DFT results

HSE predicts that C on Al's site in α-Al2O3 [R-3c] (charge +2, spin 1/2, about C1 symmetry, nucleus: C with 3 O at 1.29 to 1.30 Å, part of the defect, 2.85 Å from the atom with the most spin) has an A_iso(¹³C) of -0.10 MHz, an anisotropic ¹³C HFC A_aniso (A∥ = A_iso + 2A_aniso) of 0.80 MHz and a local spin population from Voronoi analysis of 0.000 electrons.

PBEsol on HSE06 geometries predicts that the point defect Fe(i) in 4H-SiC (4H polytype, charge -1, spin 1/2, about C1 symmetry, nucleus: C with 4 Si at 1.79 to 1.98 Å and 1 Fe at 2.00 Å, 2.0 Å from the atom with the most spin) has an A_iso(¹³C) of -2.89 MHz, an anisotropic ¹³C HFC A_aniso (A∥ = A_iso + 2A_aniso) of 3.58 MHz and a local spin population from Voronoi analysis of 0.035 electrons.

PBEsol on HSE06 geometries predicts that a nearest-neighbor Al(Si)–C(N) pair in beta-Si3N4 [P63/m] (charge +1, spin 1/2, on the N site with 3 Si at a mean 1.73 Å, about C1 symmetry, nucleus: C with 1 N at 1.54 Å, 2 Si at 1.93 Å and 1 Al at 2.26 Å, part of the defect and with the most spin) has an A_iso(¹³C) of 46.6 MHz, an anisotropic ¹³C HFC A_aniso (A∥ = A_iso + 2A_aniso) of 49.1 MHz and a local spin population from Voronoi analysis of 0.495 electrons.

r2SCAN on HSE06 geometries gives the point defect Ti(C) in diamond (C) (charge -1, spin 1/2, about D2d symmetry, nucleus: C with 4 C at 1.49 to 1.56 Å, 2.57 Å from the atom with the most spin, mean of 8 alike) (remark: in a test radical the isotropic part was over 25% off the all-electron value) an A_iso(¹³C) of 44.2 MHz and an anisotropic ¹³C HFC A_aniso (A∥ = A_iso + 2A_aniso) of 1.26 MHz.

DD-PBE0 on HSE06 geometries predicts that a nearest-neighbor C(O)–C(O) pair in quartz (SiO2) [P3221] (charge +1, spin 1/2, about C1 symmetry, nucleus: C with 1 C at 1.30 Å and 2 Si at 1.82 to 1.88 Å, part of the defect, 1.3 Å from the atom with the most spin) (remark: this charge is never the stable one) has an A_iso(¹³C) of -16.9 MHz, an anisotropic ¹³C HFC A_aniso (A∥ = A_iso + 2A_aniso) of 25.1 MHz and a local spin population from Voronoi analysis of 0.220 electrons.

DD-PBE0 on HSE06 geometries predicts that a nearest-neighbor C(Si)–Sb(Si) pair in diamond cubic Si [Fd-3m] (charge 0, spin 1/2, about C3v symmetry, nucleus: C with 3 Si at 1.94 Å and 1 Sb at 2.58 Å, part of the defect and with the most spin) has an A_iso(¹³C) of 146 MHz, an anisotropic ¹³C HFC A_aniso (A∥ = A_iso + 2A_aniso) of 22.2 MHz and a local spin population from Voronoi analysis of 0.263 electrons.

DD-PBE0 on HSE06 geometries predicts that interstitial C in monoclinic HfO2 [P21/c] (charge +3, spin 1/2, about C1 symmetry, nucleus: C with 3 O at 1.35 to 1.39 Å and 3 Hf at 2.62 to 2.74 Å, part of the defect and with the most spin) (remark: this charge is never the stable one) has an A_iso(¹³C) of 459 MHz, an anisotropic ¹³C HFC A_aniso (A∥ = A_iso + 2A_aniso) of 62.8 MHz and a local spin population from Voronoi analysis of 0.596 electrons.

r2SCAN on HSE06 geometries predicts that the point defect C(O) in wurtzite ZnO [P63mc] (charge 0, spin 1, about C1 symmetry, nucleus: C with 4 Zn at 2.01 to 2.05 Å, part of the defect and with the most spin) (remark: in a test radical the isotropic part was over 25% off the all-electron value) has an A_iso(¹³C) of 90.0 MHz and an anisotropic ¹³C HFC A_aniso (A∥ = A_iso + 2A_aniso) of -28.1 MHz.